Calculated properties

Compound; System; Method; Remark; Result
amorphous InGaZnO₄ generated with a cooling rate of 3 K/ps; "O atom (neighbours Ga at 1.80 Å (which has 4 O), Zn at 1.94 Å (4 O), Zn at 1.99 Å (5 O); 3.3 Å from the defect) at an O vacancy (charge 0; the missing O was bonded to 2 In, 1 Ga and 1 Zn; nearest metals Ga at 1.5 Å, Zn at 1.8 Å, In at 2.0 Å, In at 2.5 Å and Zn at 3.3 Å)"; HSE06 on r2SCAN geometries; "such values missed their lab check; a learned potential made the glass"; "¹⁷O QCC (C_Q) -5.09 MHz; quadrupolar asymmetry parameter ηQ 0.46"
methylated amorphous SiO2 (a model of SiOCH), with 2.8 Si-CH3 and 1.4 OH per nm²; "reaction [C5H9O2]* + Ru(EtCp)2 → EtCp* + [C5H9O2]Ru(EtCp) (Ru(EtCp)2 = bis(ethylcyclopentadienyl)ruthenium) at a full inhibitor layer of pivalic acid (bound by tBuCOOH + OH* → C5H9O2* + H2O; 0.7 per nm²), 1.45 nm² cell"; ωB97M-V//r2SCAN+rVV10; "not checked against measurements; one patch of a glass that a learned potential made; the slab may have a lower form"; reaction energy between isolated reactants and isolated products 2.96 eV